DFT results

The (10-10) face of trigonal Al2Si (space group P-3m1) (17.2 Å slab) was studied in PBE+D3, where its average DOS within approximately ±0.2 eV of the Fermi level equals 0.381 states/eV per atom.
monoclinic intermetallic TiMo (space group C2/m) was studied in LDA, where its shortest interatomic distance equals 2.622 Å.